With HSE06 on r²SCAN geometries, we obtain for an In atom (bonded to 6 O; 3.70 Å from the defect) at interstitial H (charge -1; as H on metal; nearest metals Zn at 1.6 Å, In at 1.9 Å, Ga at 2.8 Å, In at 2.9 Å and Ga at 3.0 Å) in amorphous In-Ga-Zn oxide (In:Ga:Zn = 4:1:1) (remark: such values missed their lab check, which had only other elements; a learned potential made the glass; usually not the lowest form at this charge; includes a lasting rearrangement of the glass; the sign means little, as η is near 1) a quadrupole coupling constant C_Q of ¹¹⁵In of -114 MHz.

With LAK on r²SCAN geometries, we obtain for an In atom (bonded to 5 O and 1 H; to 6 O without the defect; 2.24 Å from the defect) at an O vacancy holding one H (charge -1; as H on metal; the missing O was bonded to 2 In and 1 Ga; nearest metals Ga at 1.9 Å, In at 2.3 Å, In at 2.5 Å, In at 3.6 Å and Ga at 3.7 Å) in non-crystalline In-Ga oxide of metal composition In:Ga = 1:1 (remark: such values missed their lab check, which had only other elements; a learned potential made the glass; it may ionize in a larger cell; metals trap two of the electrons, and in HSE06 such forms are almost never as stable as charge +1) a quadrupole coupling constant C_Q of ¹¹⁵In of -352 MHz.

With LAK on r²SCAN geometries, we obtain for an In atom (with a share of the trapped electrons; neighbours O at 2.07, 2.19, 2.24 and 2.32 Å; nearest metal Ga at 2.61 Å; 3.93 Å from the defect) at interstitial H (charge -1; as a hydroxyl; nearest metals Ga at 2.3 Å, Ga at 2.4 Å, Ga at 2.6 Å, Ga at 2.7 Å and Ga at 2.8 Å) in amorphous 1:4:1 indium-gallium-zinc oxide (remark: such values missed their lab check, which had only other elements; a learned potential made the glass; metals trap two of the electrons, and in HSE06 such forms are almost never as stable as charge +1; includes a lasting rearrangement of the glass) a quadrupole coupling constant C_Q of ¹¹⁵In of 225 MHz and a quadrupolar asymmetry of 0.88.

With LAK on r²SCAN geometries, we obtain for an In atom (bonded to 6 O; 3.77 Å from the defect) at an O vacancy holding one H (charge +1; as H on metal; the missing O was bonded to 4 In; nearest metals In at 2.1 Å, In at 2.2 Å, In at 2.4 Å, In at 2.7 Å and Zn at 3.0 Å) in amorphous 2:1:3 indium-gallium-zinc oxide (remark: such values missed their lab check, which had only other elements; a learned potential made the glass; the sign means little, as η is near 1) a quadrupole coupling constant C_Q of ¹¹⁵In of 140 MHz.

With LAK on r²SCAN geometries, we obtain for an In atom (bonded to 6 O at 2.08 to 2.48 Å) in amorphous In-Ga oxide (In:Ga = 3:1) (defect-free, quenched sample 7) (remark: such values missed their lab check, which had only other elements; a learned potential made the glass) a quadrupole coupling constant C_Q of ¹¹⁵In of 264 MHz.

Calculations on an In atom (neighbours O at 2.08, 2.13, 2.18 and 2.29 Å; H at 1.81 Å; nearest metal In at 3.09 Å; 1.81 Å from the defect) at an O vacancy holding one H (charge +1; as H on metal; the missing O was bonded to 3 In and 1 Zn; nearest metals In at 2.0 Å, In at 2.3 Å, Zn at 2.6 Å, In at 2.7 Å and In at 3.6 Å) in amorphous In-Zn oxide (In:Zn = 1:3) with HSE06 on r²SCAN geometries (remark: such values missed their lab check, which had only other elements; a learned potential made the glass; the sign means little, as η is near 1) yield a quadrupole coupling constant C_Q of ¹¹⁵In of -204 MHz and a quadrupolar asymmetry of 0.90.

Calculations on an In atom (bonded to 6 O at 2.12 to 2.42 Å) in amorphous In-Zn oxide (In:Zn = 2:1) (defect-free, quenched sample 8) with LAK on r²SCAN geometries (remark: such values missed their lab check, which had only other elements; a learned potential made the glass) yield a quadrupole coupling constant C_Q of ¹¹⁵In of 109 MHz.

Calculations on an In atom (bonded to 6 O; 3.45 Å from the defect) at interstitial H (charge +1; as a hydroxyl; nearest metals In at 2.6 Å, In at 2.7 Å, In at 2.8 Å, In at 2.9 Å and In at 3.1 Å) in non-crystalline In-Zn oxide of metal composition In:Zn = 5:1 with HSE06 on r²SCAN geometries (remark: such values missed their lab check, which had only other elements; a learned potential made the glass) yield a quadrupole coupling constant C_Q of ¹¹⁵In of 107 MHz.

With r2SCAN, we obtain for an In atom (bonded to 6 O; 3.06 Å from the defect) at interstitial H (charge -1; as a hydroxyl; nearest metals In at 2.4 Å, Ga at 2.4 Å, In at 2.6 Å, In at 2.6 Å and In at 3.1 Å) in non-crystalline In-Ga oxide of metal composition In:Ga = 2:1 (remark: such values missed their lab check, which had only other elements; a learned potential made the glass; metals trap two of the electrons, and in HSE06 such forms are almost never as stable as charge +1; includes a lasting rearrangement of the glass) a quadrupole coupling constant C_Q of ¹¹⁵In of 135 MHz and a quadrupolar asymmetry of 0.72.

With HSE06 on r²SCAN geometries, we obtain for an In atom (bonded to 5 O; to 6 O without the defect; 2.54 Å from the defect) at interstitial H (charge -1; as a hydroxyl; nearest metals Ga at 2.3 Å, In at 2.5 Å, In at 2.5 Å, In at 2.8 Å and Ga at 3.1 Å) in amorphous In-Ga oxide (In:Ga = 1:2) (remark: such values missed their lab check, which had only other elements; a learned potential made the glass; metals trap two of the electrons, and in HSE06 such forms are almost never as stable as charge +1; includes a lasting rearrangement of the glass) a quadrupole coupling constant C_Q of ¹¹⁵In of 230 MHz.

With HSE06 on r²SCAN geometries, we obtain for an In atom (bonded to 6 O; 2.65 Å from the defect) at interstitial H (charge +1; as a hydroxyl; nearest metals Zn at 2.5 Å, In at 2.6 Å, In at 2.6 Å, In at 2.7 Å and In at 3.1 Å) in non-crystalline In-Zn oxide of metal composition In:Zn = 1:1 (remark: such values missed their lab check, which had only other elements; a learned potential made the glass; includes a lasting rearrangement of the glass) a quadrupole coupling constant C_Q of ¹¹⁵In of -171 MHz.

Calculations on an In atom (bonded to 6 O; 3.72 Å from the defect) at an O vacancy with one H 3.3 Å away (charge -1; as H on metal; the missing O was bonded to 2 Ga and 1 Zn; the metals nearest to the vacant site are Ga at 1.6 Å, In at 2.0 Å, Ga at 2.2 Å, Zn at 3.3 Å and In at 3.7 Å) in amorphous 10:1:1 indium-gallium-zinc oxide with r2SCAN (remark: such values missed their lab check, which had only other elements; a learned potential made the glass; it may ionize in a larger cell; metals trap two of the electrons, and in HSE06 such forms are almost never as stable as charge +1; includes a lasting rearrangement of the glass) yield a quadrupole coupling constant C_Q of ¹¹⁵In of -206 MHz and a quadrupolar asymmetry of 0.44.

With LAK on r²SCAN geometries, we obtain for an In atom (bonded to 6 O; 3.08 Å from the defect) at an O vacancy with one H 2.2 Å away (charge -1; as H on metal; the missing O was bonded to 1 In, 1 Ga and 2 Zn; the metals nearest to the vacant site are Ga at 1.7 Å, Zn at 1.8 Å, Zn at 2.3 Å, In at 2.4 Å and Zn at 2.9 Å) in melt-quenched amorphous InGaZnO4 (quench rate 3 K/ps) (remark: such values missed their lab check, which had only other elements; a learned potential made the glass; metals trap two of the electrons, and in HSE06 such forms are almost never as stable as charge +1) a quadrupole coupling constant C_Q of ¹¹⁵In of 102 MHz.

Calculations on an In atom (bonded to 6 O; 3.74 Å from the defect) at an O vacancy (charge +2; the missing O was bonded to 2 In and 2 Ga; nearest metals Ga at 2.4 Å, In at 2.5 Å, Ga at 2.6 Å, In at 2.9 Å and In at 3.6 Å) in amorphous 2:3:1 indium-gallium-zinc oxide with r2SCAN (remark: such values missed their lab check, which had only other elements; a learned potential made the glass; the sign means little, as η is near 1) yield a quadrupole coupling constant C_Q of ¹¹⁵In of 293 MHz and a quadrupolar asymmetry of 0.96.

With r2SCAN, we obtain for an In atom (bonded to 5 O; 2.57 Å from the defect) at interstitial H (charge -1; as a hydroxyl; nearest metals Ga at 2.5 Å, In at 2.6 Å, In at 2.7 Å, Zn at 2.8 Å and In at 2.8 Å) in amorphous 3:1:1 indium-gallium-zinc oxide (remark: such values missed their lab check, which had only other elements; a learned potential made the glass; it may ionize in a larger cell; metals trap two of the electrons, and in HSE06 such forms are almost never as stable as charge +1) a quadrupole coupling constant C_Q of ¹¹⁵In of 270 MHz and a quadrupolar asymmetry of 0.85.

With LAK on r²SCAN geometries, we obtain for an In atom (bonded to 5 O; to 6 O without the defect; 3.64 Å from the defect) at interstitial H (charge +1; as a hydroxyl; nearest metals Ga at 2.5 Å, In at 2.7 Å, Zn at 2.8 Å, Ga at 3.1 Å and In at 3.1 Å) in amorphous 3:2:1 indium-gallium-zinc oxide (remark: such values missed their lab check, which had only other elements; a learned potential made the glass; includes a lasting rearrangement of the glass) a quadrupole coupling constant C_Q of ¹¹⁵In of -329 MHz.

With r2SCAN, we obtain for an In atom (bonded to 6 O; 3.59 Å from the defect) at an O vacancy holding one H (charge +1; as H on metal; the missing O was bonded to 4 In; nearest metals In at 1.9 Å, In at 2.2 Å, In at 2.2 Å, In at 2.7 Å and In at 3.4 Å) in In2O3 (amorphous) (remark: such values missed their lab check, which had only other elements; a learned potential made the glass; the sign means little, as η is near 1) a quadrupole coupling constant C_Q of ¹¹⁵In of 128 MHz and a quadrupolar asymmetry of 0.92.

With r²SCAN with semicore states, we obtain for an In atom (bonded to 6 O at 2.11 to 2.22 Å) in amorphous 1:2:1 indium-gallium-zinc oxide (quenched sample no. 8, free of defects) (remark: such values missed their lab check, which had only other elements; a learned potential made the glass) a quadrupole coupling constant C_Q of ¹¹⁵In of -89 MHz.

With LAK on r²SCAN geometries, we obtain for an In atom (bonded to 6 O at 2.11 to 2.34 Å) in amorphous 5:1:6 indium-gallium-zinc oxide (quenched sample no. 5, free of defects) (remark: such values missed their lab check, which had only other elements; a learned potential made the glass) a quadrupole coupling constant C_Q of ¹¹⁵In of 188 MHz.